Simulation summary

gaseous pyrrolidine, C atom (bonded to 2 H, N and C; one of 2 alike), isolated molecule | r²SCAN+rVV10 | bond length C-H 1.09 Å | bond length C-N 1.47 Å | bond length C-C 1.54 Å
aqueous oxidation of the Si-Ge bond of SiH2(GeH3)-GeH3 (a cluster model of SiGe) by peracetic acid with HF, microsolvated by 3 additional waters, 1 M etchant with its components preassociated, oxidation in a single step | ωB97M-V/C-PCM//B3LYP-D4 (remark: this method missed its lab check; the change with temperature is unreliable; ωB97M-V's barriers for Ge and SiGe are far above those from measured etch rates) | log10 of the Eyring rate per bond in s⁻¹ (80 °C, 1 mol/L of preassociated etchant) -7.7
the first transition state in the aqueous cleavage of the Si-Si bond of Si(OH)F2-SiH3 (a cluster model of silicon) by OH⁻, 3 further explicit waters, etchant at 1 mol/L, associative path; at this point: Si-O forms and 2 H transfers | ωB97M-V/SMD//B3LYP-D4 | Si-Si Wiberg bond order (bond to the leaving group) 0.90 | intrinsic atomic orbital charge on the central Si 1.60 e | intrinsic atomic orbital charge on the leaving Si 0.30 e | Si-O Wiberg bond order (forming bond) 0.25
gas-phase DEA channel AsH(CF₃) + e⁻ → AsH + CF₃⁻ | CCSD(T)//ωB97X-D3(BJ) (remark: not checked against measurements) | thermochemical threshold energy at 0 K 0.69 eV
GaN(0001) with NH₃ on one quarter of the topmost Ga atoms and NH₂ on all the others, band of the rock of NH3 bonded to Ga (mixed with the rock of NH2 bonded to Ga; wag of NH2 bonded to Ga; the lower in wavenumber of 2 such; 5 modes per cell), slab model with a cell area of 1.0 nm² | r²SCAN+rVV10 (remark: not checked against measurements; the slab has an unscreened polarization field) | infrared intensity (per cell, field normal to the surface) 8.6 km/mol
gas-phase reaction Nb(NEtMe)5 + NH3 → Nb(NH2)(NEtMe)4 + HNEtMe | PBE0-D3(BJ) (remark: not checked against measurements; the barrier from the reactants' complex may be much higher) | activation enthalpy at 298 K (one step, from separated reactants) 29.3 kJ/mol | activation entropy at 298 K and 1 bar (one step, from separated reactants) -168 J/(mol K)
BMe3 adsorbed on α-quartz SiO2(0001) with 9.7 geminal silanols per nm², molecular adsorbate, areal density 0.70 nm⁻² | r²SCAN+rVV10 | net Bader charge on the adsorbate -0.01 e | vacuum level shift on adsorption 0.01 eV
gas-phase dissociative electron attachment e⁻ + Zr(NHMe)4 → Zr(NHMe)3⁻ + NHMe | B2GP-PLYP-D3(BJ)//ωB97X-D3(BJ) (remark: not checked against measurements) | thermochemical threshold energy at 0 K 3.79 eV
heavily P-doped 4H-SiC (P6_3mc) with 2.08% substitution on the Si sublattice (1.0×10²¹ cm⁻³), dopants: neutral and periodic, site: quasi-cubic, neighbors: 4 C, lattice: undoped r2SCAN, site symmetry: 3m, SOC: off | DFT-r2SCAN (remark: not checked against measurements; another form is close in energy, and other methods may prefer it) | shift of the valence band edge on doping (aligned at the host's cores) -0.035 eV | spectral weight kept by the valence band edge 99 % | share of the valence band edge on P 0.5 % | shift of the conduction band edge on doping (aligned at the host's cores) -0.045 eV | spectral weight kept by the conduction band edge 99 % | share of the conduction band edge on P 3.3 %
GaN (wurtzite), Mg content 16.7% and Zr content 16.7% of cation sites, 0 GPa, Ga₃₂Mg₈Zr₈N₄₈ quasirandom supercell, single configuration | DFT-HSE06 (remark: not checked against measurements) | longitudinal sound speed along c at open circuit 7.08 km/s
reactant complex of the gas-phase reaction Ru(chd)(CO)2 + Si(NH2)(OSiH3)3 → RuH(NHSi(OSiH3)3)(chd)(CO)2, singlet; second reactant: a molecular model of an amino group on oxide; surface modeled: silicon oxynitride; chd: 1,3-cyclohexadiene | r²SCAN-D4//ωB97X-D3(BJ) (remark: not checked against measurements) | enthalpy at 298 K relative to the separated reactants -123.0 kJ/mol
aqueous cleavage of the Si-O bond of Si(OH)2-O in the ring Si(OH)2O(Si(OH)2O)2 (a cluster model of strained SiO2) by H3PO4, plus 3 explicit H2O, etchant conc. 1 M, proceeding associatively | ωB97M-V/SMD//B3LYP-D4 (remark: this method missed its lab check) | Gibbs energy barrier at 25 °C (largest rise from the reactants or any minimum reached first) 75.4 kJ/mol | log10 of the Eyring rate per bond in s⁻¹ (25 °C, 1 mol/L of etchant) -0.4 | log10 of the second-order Eyring rate constant per bond in L mol⁻¹ s⁻¹ (25 °C, dilute limit) -0.4